According to r²SCAN, FrSb3F10 in C2/m has a magnetic moment of 0.00 μ_B/atom.
According to r2SCAN+U, Ni5Nb2O10 in Cmmm has a magnetic moment of 0.00 μ_B/atom.